{"compound": "Al2AsBi", "space_group": "R3m, No. 160", "method": "B3PW91", "computed electronic band gap [eV]": 0.75}